Computed values

## the intermediate in the aqueous cleavage of the B-O bond of B(OH)2-OB(OH)2 (a cluster model of B2O3) by OH⁻, 3 further explicit waters, etchant at 1 mol/L, associative path; at this point: adduct
B3LYP-D4/C-PCM results
B–O distance to the leaving group: 1.503 Å

## a 4-layer stack of WS2 in AbA CaC BcB CbC stacking, sites lettered from the bottom, anions in capitals
rev-vdW-DF2 results
remark: not checked against measurements
distance between neighboring atomic planes at the interface of layers 1 and 2 from the bottom: 3.051 Å
distance between neighboring atomic planes at the interface of layers 2 and 3 from the bottom: 3.050 Å
distance between neighboring atomic planes at the interface of layers 3 and 4 from the bottom: 3.057 Å